DFT results

| Compound | Space group | Case | Functional | Remark | Result | experiment |
|---|---|---|---|---|---|---|
| AsP3S6 (100) surface | P21/m | - | band alignment (HSE06, as a correction to r2SCAN+rVV10) | - | HSE06 driving force for photocatalytic H₂ evolution at pH 7 0.42 eV; depth of the valence band edge below the water oxidation level at pH 7 with the HSE06 hybrid functional 1.18 eV; lesser of the H₂ and O₂ evolution margins in neutral water at the lowest-energy facet with the HSE06 hybrid functional 0.42 eV | - |
| Sr13Nd3Al8Ta8O48 | P1 | neutral O vacancy | r2SCAN meta-GGA | 4f moments left out | ΔM_tot per vacancy 3.02 μ_B | - |
| Ti5V4C6 (titanium vanadium carbide) | C2/m | (001) slab | r2SCAN meta-GGA | - | specific surface energy 2.60 J m⁻² | - |
| Ti16Sn3TeO40 | P1 | (110) surface | r2SCAN meta-GGA | - | specific surface energy 0.96 J m⁻² | - |
| Mn2B (manganese boride) | Cmcm | - | r2SCAN meta-GGA | - | magnetic moment per atom 0.00 Bohr magnetons per atom | - |
| Sc8Pt24B | Pm-3m | - | r2SCAN meta-GGA | - | cell volume per atom 15.6 Å³/atom | - |
| intermetallic Ti3Sn | Fm-3m | - | r2SCAN meta-GGA | - | shear modulus μ 44 GPa; E 116 GPa | - |
| Rb22Zn5As10O | P-1 | - | r2SCAN+rVV10 | - | magnetic moment per atom 0.00 Bohr magnetons per atom | - |
| Ag4HgGe2S7 | Cc | - | a fit to the RPA's screening (on r2SCAN's bands) | - | screening parameter μ 1.24 Å⁻¹ | - |
| K2TeOF4 | Cmcm | - | HSE06 hybrid DFT | - | calculated minimum direct band gap 6.55 eV | - |
| BiGaTeO6 | P312 | - | the study of doping limits (r2SCAN, against HSE06's band edges) | - | p-type pinning level E_pin − E_VBM 0.73 eV; E_CBM − E_pin for n-type doping 1.08 eV | - |
| NbCl4 | I4/mmm | - | r2SCAN+rVV10 | - | heat of formation -1.53 eV/atom | NbCl4 (orthorhombic): formation enthalpy -694.5 kJ/mol (298 K) |